Computed values

compound; space group; system; functional; remark; result
β-Si3N4(0001) with 6.0 NH2 and 6.0 NH per nm²; -; "band of the C-C stretch of CH2 bonded to C and Si (mixed with the C-C stretch of CH3 bonded to C; rock of CH3 bonded to C; the lower in wavenumber of 2 such; one mode per cell) at the reacting site after the step N-H* + Si(nPr)(OMe)3 → N-Si(nPr)(OMe)2* + MeOH, 1.5 nm² cell"; r²SCAN+rVV10; "such values missed their lab check in r2SCAN+rVV10; the product may have lower forms"; "harmonic wavenumber 907 cm-1; harmonic wavenumber with D in place of H 718 cm-1"
bare Ru(0001); -; "band of the in-plane vibration of H bonded to three Ru (the lower in wavenumber of 2 such; one mode per cell) at the reacting site before the step Me* + H* → CH4 (earlier: CH4 dissociates at a bond to H), 1.0 nm² cell"; rev-vdW-DF2; not checked against measurements; infrared intensity (per cell, field normal to the surface) 0.2 km/mol
scission of the bond between Al and N(CH3)2 in Al(N(CH3)2)2(acac)* giving Al(N(CH3)2)(acac)* + N(CH3)2* on the Al/Ru-terminated RuAl(110) slab; -; acac: acetylacetonate; RPBE//rev-vdW-DF2; this method puts whole depositions too far uphill; reaction energy (each species adsorbed separately) -0.65 eV
one added water molecule (whole or as two hydroxyls) in amorphous Ga-Zn oxide (Ga:Zn = 1:1); -; at a site beside a void where it rests at charge 0 as two hydroxyls, with O bonded to Ga at 1.92 Å, Zn at 2.12 Å, and O bonded to Zn at 2.07 Å, Zn at 2.13 Å, Zn at 2.20 Å; r²SCAN; "a learned potential made the glass; not checked against measurements, and a related check on crystals missed; one site in one model; includes a lasting rearrangement of the glass"; energy as two hydroxyls less that as the whole molecule -0.71 eV
single adatom of Co on Cu(100) with one quarter of its top-layer sites taken by Zn; -; -; r²SCAN+rVV10; the added element's arrangement is assumed; energy change on exchange with a surface atom -0.407 eV
H-decorated As_Si near the interface of a HfO2/SiO2 stack on Si0.75Ge0.25(001) strained to the Si lattice; -; 3.1 Å deep in Si0.75Ge0.25, from interface 1 at its top (001) face bordering SiO2; HISS; "one site in one model; the passivant doesn't stay bonded at the defect; not checked against measurements"; passivation reaction energy (negative if exothermic) exchanging atoms with H2 molecules (Fermi level at mid-gap of Si0.75Ge0.25) 0.87 eV
ScN; Fm-3m; in tension along [100], other stresses relaxed; RPBE; "not checked against measurements; in r2SCAN an instability sets in before the peak"; engineering tensile strain at the peak stress 17.5 %
the gas-phase dissociative ionization e⁻ + PdF(hfac) → PdF + hfac⁺ (rearranged) + 2 e⁻; -; hfac: hexafluoroacetylacetonato; r²SCAN-D4//ωB97X-D3(BJ); not checked against measurements; thermochemical threshold energy at 0 K 13.35 eV
bare tetragonal W2N(001), of the β-Mo2N type; -; ordered monolayer of the carboxylic acid C9H18O2 (R-COOH → RCOO* + ½ H2, R = octyl), 3.64 molecules per nm², 2 per cell; rev-vdW-DF2; this kind of calculation missed its lab check; monolayer thickness (from the uncoated surface's top atom to the molecules', not counting H) 9.6 Å
bare (100)-oriented ZrN surface; -; ordered monolayer of the amine C18H39N (R-NH2 → RNH2*, R = octadecyl), packing density 4.77 molecules/nm², 1 per supercell; rev-vdW-DF2; -; "number of gauche bonds in the tails 0 per cell; mean number of bonds to the surface 1 per molecule; bond length from the molecule's N to the surface's Zr 2.45 Å"
reaction of adsorbed cyclo[C(O)CHCH2CHCHCHCHCH] with adsorbed O to adsorbed cyclo[C(O)CCH2CHCHCHCHCH] and OH on Rh(100); -; -; RPBE//rev-vdW-DF2; not checked against measurements; reaction energy (each species adsorbed separately) 0.43 eV
ferroelectric orthorhombic HfO2; -; defect pair of Al substituting for Hf and Si substituting for Hf, charge-state-specific ground-state geometry; DD-r²SCAN; not checked against measurements; "lowest principal value of the elastic dipole (positive if it expands the crystal) (charge -1, Fermi level at the valence band top) -14.1 eV; middle principal value of the elastic dipole (positive if it expands the crystal) (charge -1, Fermi level at the valence band top) 4.7 eV; highest principal value of the elastic dipole (positive if it expands the crystal) (charge -1, Fermi level at the valence band top) 13.3 eV"
α-quartz GeO2; P3121; defect pair of P substituting for Ge and a Ge vacancy, charge -1, C1 symmetry, local vibrational mode: the 2nd highest of 6 found about its light atoms, mainly a stretch of O-P; HSE06 at r²SCAN's lattice; "its lab check passed, but had no case like this; further local modes may be missing; may lie within the host's longitudinal optical band"; harmonic wavenumber 1034 cm-1
Mn substituting for Al at the Σ5 (310)[001] symmetric tilt grain boundary in θ-CuAl2; -; 1.1 solute atoms per nm²; RPBE; "not checked against measurements; may include another fault beside the boundary"; segregation energy from the same sort of site in bulk CuAl2 (negative if bound) (most stable site) -0.35 eV
wurtzite GaN; P63mc; Fe on Ga's site next to In on Ga's site, charge 0, spin 5/2, about Cs symmetry, nucleus: Ga with 4 N at 1.94 to 1.95 Å, 3.17 Å from the atom with the most spin, mean of 2 alike; r²SCAN on HSE06 geometries; -; "quadrupole coupling eQVzz/h of ⁶⁹Ga -2.24 MHz; net spin on the atom (in its Voronoi cell) 0.010 electrons"
N diffusion along the Σ11 (332)[1-10] symmetric tilt grain boundary in bcc Ta; -; -; GGA-PBEsol; the same calculation in r2SCAN missed its lab check; "activation energy including any defect formation (along [1-10]) 2.24 eV; activation energy including any defect formation (along [11-3]) 2.00 eV; activation energy in the easiest direction minus the bulk's 0.45 eV; activation energy in the easiest direction minus the bulk's, plus the segregation energy -0.10 eV"
amorphous Sc2O3; -; one triplet O2 molecule, at one cell's lowest site, centred 1.09 Å from the nearest atom of the undisturbed glass, closest contact O to Sc 2.15 Å; rev-vdW-DF2 on r²SCAN+rVV10 geometries; "not checked against measurements; a learned potential made the glass; bonds of the glass change; the search can miss sites where the gas takes an electron or reacts; the gas is partly an ion, which semilocal DFT favours; some of the gas's spin passes to the glass"; solution energy (from the free gas, negative if bound) 1.76 eV
antipolar orthorhombic (Pbca) ZrO2 with Sr on 6.25% of the cation sites and Nb on 12.5% of the cation sites; -; stress-free, one quasi-random Zr26Nb4Sr2O64 cell; r²SCAN; not checked against measurements; energy relative to the polar Pca21 phase -4.9 meV per formula unit
bare (110)-oriented NiAl surface; -; ordered monolayer of the thiol C12H26S (R-SH → RS* + ½ H2, R = dodecyl), packing density 3.46 molecules/nm², 2 per supercell; optB88-vdW on rev-vdW-DF2 geometries; "not checked against measurements; noisy by about 0.05 eV"; work function of the uncoated surface 4.90 eV
V_O defect in amorphous In-Sc oxide, In/Sc = 5/1; -; electron chemical potential at the CBM, ½O2 as the reservoir; r²SCAN; "a learned potential made the glass; not checked against measurements"; standard deviation over sites of the formation energy (charge +2) 0.69 eV
gas-phase formation of MoH4 and AlH2Cl from MoH3Cl and AlH3 via ligand exchange; -; -; CCSD(T)//ωB97X-D3(BJ); not checked against measurements; reaction enthalpy at 298 K -1.6 kJ/mol
C2SiTi3; P63/mmc; Na diffusion via vacancies, Si-site substitutional–vacancy pair, vacancy also on the Si site; r²SCAN; -; "Bader charge of Na (in the lowest state) 0.69 e; magnetic moment of Na (in the lowest state) 0.1 μB; relaxation volume (in the lowest state) 7.8 Å³; shortest Na-Ti distance (in the lowest state) 2.78 Å; shortest Na-Si distance (in the lowest state) 3.01 Å; shortest Na-C distance (in the lowest state) 3.60 Å"
zincblende InP; -; defect pair of S substituting for P and a P vacancy, charge +1, spin 1/2, about C1 symmetry, nucleus: In with 2 P at 2.63 to 2.71 Å and 2 In at 3.22 to 3.23 Å, 3.22 Å from the atom with the most spin; PBEsol on HSE06 geometries; this charge is never the stable one; net spin on the atom (in its Voronoi cell) 0.142 electrons
SiH2I2(a) → SiHI2(a) + H(a) on Si-terminated CoSi2(111) predosed to a coverage of 6.3 I atoms/nm²; -; 1.12 nm² surface supercell; harmonic transition-state theory on rev-vdW-DF2; "this method missed its lab check on clean surfaces' barriers; the layer rearranges into a lower form than its reference; the layer has a lower arrangement that the search missed"; log10 of the backward rate constant in s⁻¹ (300 °C, per site at unit coverages) 5.7
α-cristobalite SiO2(101) with 4.9 NH2 per nm²; -; "Br atom (no bond to the surface; accepting 2 H bonds from N) of reacted HBr (split into Br (with no bond to the surface) and H (on N)), coverage 0.61 per nm²"; r²SCAN on r²SCAN+rVV10 geometries; "one of several forms of this termination; the surface is metastable, as it has a lower form; other products may be lower"; "Bader charge of Br (ground state) -0.77 e; Bader charge of Br (with the core hole, counting its charge) 0.06 e; adsorbate's gain of Bader electrons with the core hole (which overstates the charge transfer) 0.17"
alpha-Al2O3; R-3c; Ca on Al's site next to Cl on O's site, charge +1, spin 1/2, about C1 symmetry, nucleus: Cl with 3 Al at 2.13 to 2.24 Å and 1 Ca at 2.51 Å, part of the defect, 6.03 Å from the atom with the most spin; HSE; "the isotropic part lacks core polarization; in a test radical the isotropic part was over 25% off the all-electron value"; "principal ³⁵Cl hyperfine value (smallest in size) -0.01 MHz; principal ³⁵Cl hyperfine value (middle in size) -0.04 MHz; principal ³⁵Cl hyperfine value (largest in size) 1.57 MHz"
diamond cubic Si; Fd-3m; S on Si's site next to Sb on Si's site, charge 0, spin 1/2, about C3v symmetry, nucleus: Si with 4 Si at 2.36 Å, 4.46 Å from the atom with the most spin, mean of 3 alike; HSE; the cell is far too small for this state; "net spin on the atom (in its Voronoi cell) 0.002 electrons; net s spin on the atom (in its PAW sphere) 0.001 electrons"
bixbyite In2O3; Ia-3; Te on O's site, net spin 1 μB at charge +3 and 0 μB at charge +2, in a metastable form at charge +2; DD-r²SCAN; "it has rearranged away from the named sites; one charge is never the lowest (negative U); the host also self-traps holes; from an extrapolated curve; such barriers missed their lab check, and real ones can be far lower"; classical capture barrier from the configuration-coordinate curves (hole capture at charge +2) 0.36 eV
gaseous B(PH3); -; name: (phosphine)boron; binary-encounter-Bethe (BEB) theory on G0W0 levels//ωB97X-D3(BJ); "this method missed its lab check; a ground state's spin is unsure"; peak total electron-impact ionization cross section 8.03 Å²
third transition state in the aqueous cleavage of the Si-N bond of Si(NH2)F2-NHSiH3 (a cluster model of silicon nitride) by HF with HCl; -; "3 further explicit waters, etchant at 1 mol/L, its parts already together, associative path; at this point: Si-O forms"; B3LYP-D4/C-PCM; -; "Si-N distance (bond to the leaving group) 1.890 Å; magnitude of the imaginary frequency 75 cm-1; Si-O distance (forming bond) 3.053 Å; angle between the forming bond and the bond to the leaving group 105 degrees"
interstitial hydrogen near the interface between HfO2 and Ge(001); -; 1.2 Å into the Ge from interface 2, the lower (001) face of Ge against HfO2, bonded to 1 O at charge +1, bonded to 1 O at charge -1; TASK; "one site in one model; a metastable level in HSE06; includes a wider rearrangement of the stack; the H stays a proton, with its electrons on the stack's own atoms; its depth differs with its charge; the same calculation in HSE06 missed its lab check"; transition level above valence band of Ge (0/-1) 0.66 eV
wurtzite-structure AlN containing 16.7 at.% indium and 16.7 at.% gadolinium relative to total cations; -; no applied stress, one quasirandom Al32In8Gd8N48 supercell, lowest-energy route found for polarity inversion of 48 f.u., path unconstrained; HSE06 on r²SCAN+rVV10 geometries; not checked against measurements; switching barrier 55.4 meV per formula unit